Computed values

Task: estimate the r²SCAN+rVV10 result for ZnGaAlTe2Se2 in #1.
Answer: ΔE_hull 45 meV atom⁻¹, crystal binding energy relative to isolated atoms 3.36 eV atom⁻¹, mass per unit volume 5.05 g/cm3 and energy of formation including the spin-orbit interaction -0.661 eV atom⁻¹